Relaxed structures from a DFT study of Y in place of Hf at the 180° domain wall on (010) in polar orthorhombic (Pca21) HfO2

They can include metastable forms and reference structures, such as a clean host or a free molecule. Learned potentials proposed many of the starting structures, and made any amorphous part.

The defect with the wall at one place (Hf55O112Y, charge -1), relaxed in r2SCAN+rVV10:
168
Lattice="5.1112 5.1266 0 -5.1112 5.1266 0 0.0002 0.0001 34.3494" pbc="T T T"
O -1.237 1.346 0.245
O -3.793 6.342 0.245
O 1.318 6.342 0.245
O -1.237 6.473 0.245
Hf 0.091 2.741 1.118
Hf -2.465 4.947 1.118
Hf 2.647 4.947 1.118
Hf 0.091 7.867 1.118
O -3.111 3.195 2.043
O 2 3.195 2.043
O -0.556 4.492 2.043
O -0.556 9.619 2.043
O -0.546 1.925 2.836
O -3.102 5.763 2.836
O 2.01 5.763 2.836
O -0.546 7.051 2.836
Hf 0.102 0.173 3.767
Hf 0.102 5.3 3.767
Hf -2.454 7.514 3.767
Hf 2.657 7.514 3.767
O -1.177 3.794 4.66
O -3.733 3.892 4.659
O 1.378 3.892 4.66
O -1.177 8.921 4.66
O -1.182 1.229 5.119
O -1.182 6.356 5.118
O -3.738 6.457 5.118
O 1.373 6.457 5.118
Hf 0.097 2.734 6.03
Hf -2.458 4.952 6.03
Hf 2.653 4.952 6.03
Hf 0.097 7.861 6.03
O -3.129 3.213 6.961
O 1.982 3.213 6.963
O -0.575 4.473 6.963
O -0.574 9.6 6.962
O -0.582 1.905 7.718
O -3.14 5.781 7.717
O 1.972 5.782 7.716
O -0.584 7.031 7.716
Hf 0.088 0.169 8.682
Hf 0.088 5.296 8.681
Hf -2.468 7.515 8.681
Hf 2.644 7.517 8.681
O -1.184 3.788 9.569
O -3.739 3.897 9.565
O 1.371 3.898 9.566
O -1.185 8.913 9.564
O -1.196 1.228 10.017
O -1.196 6.351 10.017
O -3.75 6.457 10.02
O 1.361 6.458 10.017
Hf 0.087 2.734 10.947
Hf -2.469 4.951 10.95
Hf 2.645 4.951 10.947
Hf 0.087 7.86 10.947
O -3.138 3.207 11.863
O 1.974 3.208 11.862
O -0.586 4.471 11.873
O -0.572 9.608 11.853
O -0.6 1.902 12.622
O -3.162 5.774 12.63
O 1.946 5.782 12.619
O -0.611 7.02 12.614
Hf 0.06 0.164 13.602
Hf 0.069 5.302 13.6
Hf -2.5 7.509 13.596
Hf 2.622 7.514 13.597
O -1.224 8.919 14.409
O -1.212 3.797 14.476
O -3.766 3.883 14.474
O 1.344 3.885 14.466
O -1.226 1.237 14.914
O -1.216 6.375 14.934
O 1.342 6.456 14.928
O -3.775 6.44 14.953
Hf 0.065 2.739 15.863
Hf -2.468 4.949 15.861
Hf 2.616 4.939 15.856
Hf 0.062 7.874 15.851
O -0.549 4.525 16.748
O 4.443 4.456 16.672
O 1.938 3.208 16.802
O -3.195 3.253 16.82
O -0.665 1.983 17.519
O -2.963 5.798 17.569
O 1.976 5.782 17.563
O -0.525 7.088 17.598
Y 0.11 0.141 18.484
Hf 0.085 5.305 18.504
Hf -2.45 7.526 18.528
Hf 2.642 7.513 18.527
O -1.17 3.818 19.406
O 1.363 3.898 19.421
O -3.685 3.834 19.495
O -1.221 8.871 19.506
O -1.161 6.35 19.89
O 1.361 6.423 19.892
O -3.686 6.487 19.926
O -1.228 1.305 19.953
Hf 0.102 2.736 20.768
Hf -2.445 4.95 20.775
Hf 2.661 4.954 20.775
Hf 0.115 7.854 20.785
O 1.998 3.224 21.75
O -0.545 4.485 21.727
O -0.528 9.623 21.729
O -3.098 3.207 21.764
O -0.515 1.944 22.547
O -3.082 5.755 22.534
O 2.021 5.759 22.533
O -0.54 7.059 22.532
Hf 0.12 0.179 23.424
Hf 0.115 5.303 23.422
Hf -2.447 7.513 23.423
Hf 2.677 7.509 23.434
O -3.761 3.784 24.339
O 1.347 3.787 24.337
O -1.205 3.907 24.334
O -1.208 9.031 24.327
O -1.171 1.208 24.826
O -1.173 6.339 24.819
O -3.728 6.478 24.822
O 1.38 6.474 24.82
Hf 0.049 2.741 25.67
Hf -2.506 4.95 25.669
Hf 2.605 4.947 25.669
Hf 0.048 7.868 25.667
O -1.861 3.199 26.617
O -4.417 4.49 26.62
O 0.695 4.489 26.621
O -1.861 8.325 26.617
O 0.669 1.93 27.415
O -1.886 5.759 27.415
O 3.223 5.758 27.416
O 0.669 7.058 27.413
Hf 0.022 0.175 28.318
Hf 0.023 5.303 28.319
Hf -2.533 7.514 28.318
Hf 2.578 7.514 28.317
O 1.308 3.8 29.231
O -1.248 3.889 29.23
O 3.863 3.888 29.231
O 1.307 8.927 29.231
O -1.256 1.328 29.699
O -3.811 6.362 29.699
O 1.3 6.362 29.698
O -1.256 6.454 29.699
Hf 0.022 2.738 30.576
Hf -2.534 4.951 30.576
Hf 2.577 4.951 30.576
Hf 0.022 7.865 30.577
O -1.889 3.201 31.515
O -4.444 4.488 31.515
O 0.667 4.488 31.515
O -1.889 8.328 31.515
O 0.669 1.933 32.312
O -1.887 5.756 32.312
O 3.225 5.756 32.312
O 0.669 7.059 32.312
Hf 0.025 0.178 33.226
Hf 0.025 5.305 33.226
Hf -2.531 7.51 33.226
Hf 2.58 7.51 33.226
O -1.204 3.78 34.107
O -3.76 3.909 34.107
O 1.352 3.909 34.107
O -1.204 8.906 34.107
